Simulation summary

| crystal | space group | system | method | remark | highest zone-center phonon [cm⁻¹] |
|---|---|---|---|---|---|
| InAlAsSb | Pmm2 | -0.75% biaxial strain in the (100) plane | SevenNet-0+D3(BJ) (machine-learned potential) | without LO-TO splitting | 311 |